Computed values

[MACE-MPA-0 (machine-learned potential)] Ti3MoSi4 (space group Pm), neutral Ti vacancy (site 1 of 3), 32-atom cell, from the pure elements: formation energy = 2.60 eV